Computed values

At the BEEF-vdW level, orthorhombic Cu2Co5 (100) (Immm) (slab thickness = 6.2 Å) shows a WF of 4.65 eV. According to r2SCAN, a (10-10) film of SnAuSc (thickness ≈ 8 Å, indices referred to the ordered cell, Pd substituted for the outermost Au) has a WF of 4.57 eV. At the LDA level, the (110) surface of Zr4Al (I4/m) (9.9 Å film) shows a WF of 2.88 eV. At the HISS level, the (110) surface of Co2NiGa3 (P4/mmm) (5.9 Å film) (remark: doubtful) shows a WF of 4.75 eV. According to HSE06, a (11-20) film of GaRhCaSr (slab thickness of about 11 Å, surface indexed in the ordered cell) (remark: doubtful: this k-mesh is coarse for a metal) has a WF of 3.01 eV. At the HSE06 level, tetragonal Ga2RhSc3 (110) (P4/mmm) (slab thickness = 7.0 Å) shows a WF of 3.91 eV. At the HSE06 level, trigonal Al2MoNb3C2 (11-20) (P3m1) (slab thickness = 4.6 Å) shows a WF of 3.64 eV. At the BEEF-vdW level, tetragonal Zn2AuMg3 (110) (P4/mmm) (slab thickness = 9.3 Å) shows a WF of 4.19 eV. According to r2SCAN, orthorhombic Au2ZrMg3 (110) (Pmc21) (slab thickness = 12.1 Å) has a WF of 4.01 eV. At the SOGGA level, tetragonal Ni5Co4 (100) (I4/mmm) (slab thickness = 14.7 Å) shows a WF of 4.58 eV. At the PBEsol level, orthorhombic Ga2Zn2Au7 (010) (Imm2) (slab thickness = 6.2 Å) (remark: doubtful: the k-mesh, or the interpolation on it, may be too coarse) shows a WF of 4.61 eV. At the r2SCAN level, cubic ZnNiHfMg (110) (F-43m) (slab thickness = 8.9 Å) shows a WF of 4.08 eV. At the optB88-vdW level, tetragonal Pt4Ru5 (100) (I4/mmm) (slab thickness = 8.1 Å) shows a WF of 4.59 eV. According to OFR2, the (0001) surface of Mg4NiCu2 (R-3m) (21.0 Å film) has a WF of 3.38 eV. At the r2SCAN+SOC level, tetragonal CuAu3 (100) (I4/mmm) (slab thickness = 9.9 Å) shows a WF of 4.94 eV. At the BEEF-vdW level, tetragonal Ru2YbSi2 (100) (I4/mmm) (slab thickness = 4.1 Å) shows a WF of 4.39 eV. According to PBEsol, tetragonal Ir4Ru (100) (I4/m) (slab thickness = 12.1 Å) has a WF of 5.18 eV. According to r2SCAN, a (110) film of Ti6C5 (about 9 Å thick) has a WF of 2.64 eV. According to rVV10, a sheet of AuSb2S2 (P21/m) (1 layer) has a WF of 5.51 eV. At the SG4 level, trigonal InPd6La2 (10-11) (P-3m1) (slab thickness = 3.9 Å) shows a WF of 2.96 eV. At the r2SCAN level, a (001) film of LaRuIn4 (about 15 Å thick (on the ordered crystal's own axes), with Al for the outermost In) shows a WF of 3.26 eV. According to LDA, the (110) surface of Ni2Zr2Ge3 (Cmcm) (7.6 Å film) has a WF of 3.81 eV. At the r2SCAN level, the (10-10) surface of SrPdIn (P-62m) (13.0 Å film) shows a WF of 2.54 eV. At the HISS level, monoclinic CuY6Se3S2 (010) (C2/m) (slab thickness = 11.9 Å) shows a WF of 2.56 eV.